{"formula": "SrHOI", "sg": "P63mc", "case": "neutral I_i, 32-atom host supercell, chemical potentials taken from the elemental phases", "xc": "vdW-DF-C09", "remark": "doubtful: it includes the strain energy of another functional's geometry", "defect formation energy [eV]": 1.15}